1. CoCu$_{7}$Al$_{2}$ [Pm]: PET-OMat-S (machine-learned potential) transverse speed of sound in a polycrystal 2.448 km/s, elastic Debye temperature 354.4 K
2. ordered Cs$_{0.2}$K$_{0.8}$H (010) [C2/m], 8.1 Å film: hybrid DFT (HSE06) surface energy 0.26 J/m²
3. La5AgIn4 [P4/mmm]: hybrid DFT (HSE06) density of states within about 0.2 eV of the Fermi level 0.569 states/eV per atom
4. Cu$_{3}$SbS$_{4}$ [Fmm2]: DFT (r2SCAN) lattice constant a 7.591 Å, lattice constant b 7.596 Å, lattice constant c 10.74 Å, density 4.725 g/cm³, mean distance to the nearest neighbour 2.307 Å, mean distance from S to its 4 nearest neighbours 2.327 Å; vs experimental value: Cu3SbS4 (famatinite, I-42m): density = 4.69 g/cm³ (299 K, X-ray cell volume)
5. ordered Sn$_{0.1875}$Si$_{0.8125}$ [Cm], neutral vacancy on the Si sublattice (V$_{Si}$) (site 6 of 13), 48-atom cell, Si-rich: optPBE-vdW (remark: doubtful: it includes the strain energy of another functional's geometry) formation energy 0.54 eV
6. ordered PtS$_{0.25}$SeTe$_{0.75}$ [Cm]: r2SCAN+rVV10 density of states within about 0.4 eV of the Fermi level 0.267 states/eV per atom
7. ordered Hf$_{0.8}$Zr$_{0.2}$SSe [P3m1], substitutional Te on the S site (Te$_{S}$) (site 2 of 5), 1 in 15: HSEsol calculated widest gap near the Fermi level 0.963 eV, calculated gap between filled and empty levels 0.963 eV
8. Sc$_{10}$Sb$_{5}$As$_{3}$Se$_{2}$ [Pm]: DFT (r2SCAN) formation energy -1.41 eV per atom
9. Ba3HfZrO7 [Cmcm]: DFT-PBEsol volume 15.6 Å³ per atom
10. Y2ZrPd9 [P4/mmm], neutral H interstitial, 24-atom cell: HSE12s density of states within about 0.4 eV of the Fermi level 0.158 states/eV per atom
11. ordered Ta$_{0.5}$Nb$_{0.5}$Se$_{4}$ [P422], substitutional S on the Se site (S$_{Se}$), 12.5% S: MS2 density of states within about 0.4 eV of the Fermi level 0.246 states/eV per atom
12. MnSn$_{2}$O$_{2}$Cl$_{2}$, ultrathin sheet: DFT (r2SCAN) lattice constant a 3.599 Å, lattice constant b 12.11 Å, height between the outermost atoms 3.550 Å
13. LaRhGa$_{3}$ [I4mm]: DFT (r2SCAN) lattice constant a 4.336 Å, lattice constant c 10.51 Å, density 7.579 g/cm³, mean distance to the nearest neighbour 2.616 Å, shortest distance between two atoms 2.444 Å
14. MnFe$_{3}$Co [Imm2]: DFT-PBEsol (remark: doubtful) volume 10.2 Å³ per atom
15. Hf$_{3}$Ti$_{4}$N$_{7}$ [R3m]: r2SCAN+SOC (remark: doubtful: it includes the strain energy of another functional's geometry) formation energy -1.89 eV per atom
16. Cr$_{2}$MnZnF$_{8}$ [C2/m], neutral vacancy on the F sublattice (V$_{F}$) (next to 1 Cr and 1 Mn), 24-atom cell: vdW-DF2 (remark: not the ground state) net spin moment of the cell 25 μB, largest spin moment on one atom 4.550 μB